{"formula": "Y-substituted wurtzite GaN (16.7% cation-site substitution)", "case": "(0001) thin film under -2% biaxial strain, one quasirandom Ga40Y8N48 supercell, monodomain state", "xc": "DFT (r2SCAN)", "remark": "not checked against measurements", "piezoelectric stress constant e33 [C/m2]": 0.84, "piezoelectric stress constant e31 [C/m2]": -0.67, "piezoelectric stress constant e15 [C/m2]": -0.48, "piezoelectric stress constant e31,f of a clamped thin film [C/m2]": -0.99}
{"formula": "amorphous In2O3", "case": "O atom (bonded to 4 In; 2.66 Å from the defect) at an O vacancy holding one H (charge +1; as H on metal; the missing O was bonded to 3 In; nearest metals In at 2.3 Å, In at 2.7 Å, In at 2.8 Å, In at 2.8 Å and In at 3.6 Å)", "xc": "DFT (r2SCAN)", "remark": "not checked against measurements; a learned potential made the glass; without the cell's charged background, about 0.2 eV higher per unit of positive charge; with the core hole its sign may differ", "initial-state O 1s binding energy relative to the average for oxygen in the defect-free film [eV]": -0.13, "initial-state ΔBE(O 1s) vs. the same atom without the defect [eV]": -0.06}
{"formula": "monoclinic zirconia", "case": "interstitial tin atom (Sn_i), ground-state configuration along the migration path", "xc": "DD-r²SCAN", "remark": "not checked against measurements", "defect relaxation volume in charge state +4 at E_F = E_VBM [Å3]": 14.6, "Ω_rel for q = +4 with E_F at the conduction-band minimum [Å3]": 15.8}
{"formula": "amorphous oxide with a metal composition of In:Ga:Zn = 4:1:1", "case": "O atom (bonded to 3 In and 1 Ga; 3.10 Å from the defect) at an O vacancy holding two H (charge 0; as two H on metals; the missing O was bonded to 2 In, 1 Ga and 1 Zn; nearest metals Ga at 2.0 Å, In at 2.4 Å, Zn at 2.4 Å, In at 2.5 Å and In at 3.2 Å)", "xc": "DFT (r2SCAN)", "remark": "such values missed their lab check; a learned potential made the glass", "C_Q(¹⁷O) [MHz]": 3.38, "electric field gradient asymmetry parameter": 0.52}